First-principles data

Crystal, Case, Functional, Remark, "Electrostatic potential offset of layer 2 relative to layer 1 (averaged over each layer's atoms, layers labelled from the bottom) [mV]", "Electrostatic potential offset of layer 3 relative to layer 2 (averaged over each layer's atoms, layers labelled from the bottom) [mV]", "Electrostatic potential offset of layer 4 relative to layer 3 (averaged over each layer's atoms, layers labelled from the bottom) [mV]", "Electrostatic potential offset of layer 5 relative to layer 4 (averaged over each layer's atoms, layers labelled from the bottom) [mV]"
a 5-layer stack of MoS2 in AbA BcB CaC AcA CbC stacking, "sites lettered from the bottom, anions in capitals", optB86b-vdW, not checked against measurements, -50.3, -59.5, -1.4, -65.2
5-layer stack of BN in Ab Bc Ab Ba Ac stacking, "atomic planes listed from the bottom, A/B/C for anions and a/b/c for cations", rev-vdW-DF2 with spin-orbit coupling, not checked against measurements, 157.2, -130.9, -1.5, 105.0